Simulation summary

HSE06@PBE run on CsCdAs3O6 (space group R3) finished: calculated band gap Eg = 3.77 eV